Simulation summary

Q: What does PET-OMat-S (machine-learned potential) give for CdMoTi2 in No. 123?
A: The elastic constant C44 is 34.62 GPa, the Poisson's ratio (Hill average) is 0.337, the longitudinal speed of sound in a polycrystal is 4.748 km/s, the transverse speed of sound in a polycrystal is 2.355 km/s and the elastic Debye temperature is 302.6 K.

Q: What does r2SCAN+SOC give for Nb4Pt in No. 12?
A: The density of states within about 0.4 eV of the Fermi level is 0.815 states/eV per atom.

Q: What does r2SCAN give for chi-Co3W (-1% biaxial strain in the (0001) plane)?
A: The magnetic moment is 0.44 μB/atom.

Task: estimate the PBEsol result for SrCd2H6 in P-31m.
Answer: mean electronic relative permittivity 5.602 and long-wavelength refractive index (mean over directions) 2.367

Q: What does r2SCAN give for CN3Nb2Ta2 in No. 6?
A: The electron-phonon coupling constant λ is 0.310 and the electrons' mean free path at 300 K is 6.173 nm.

Task: estimate the DD-r2SCANH result for Ba2GaO6Sb in No. 225.
Answer: calculated smallest direct gap 3.068 eV

Q: What does r2SCAN give for MoPt6Ti in No. 123?
A: The magnetic moment is 0.28 μB/atom.

Q: What does PET-OMAD-S (machine-learned potential) give for In2NbO8Ta in No. 3 (+0.75% biaxial strain in the (010) plane)?
A: The volume is 12.2 Å³/atom.

Q: What does r2SCAN give for CuAu-I ordered As2GaIn in No. 115 (+3% uniaxial strain along [001])?
A: The volume is 25.8 Å³/atom.

Q: What does r2SCAN give for tau-manganese aluminum in No. 123 (-0.5% uniaxial strain along [100])?
A: The volume is 13.4 Å³/atom.

Q: What does PBEsol give for F6K2LuNa in No. 87 (remark: without LO-TO splitting)?
A: The highest zone-center phonon is 493 cm-1.

Q: What does HSE06 give for alpha-copper gallium oxide (remark: doubtful: it includes the strain energy of another functional's geometry)?
A: The formation energy is -1.43 eV/atom.

Task: estimate the HSE06 result for Ca2Ge2NiPt in No. 115.
Answer: bulk modulus 61 GPa

Task: estimate the PBEsol result for CdMgO2 in No. 160 (remark: without LO-TO splitting).
Answer: highest zone-center phonon 556 cm-1

Task: estimate the LDA result for Ca2GaSr in No. 123.
Answer: density of states within about 0.2 eV of the Fermi level 0.996 states/eV per atom

Q: What does HSE06 give for YNiP2 in I-4m2?
A: The elastic Debye temperature is 529.7 K.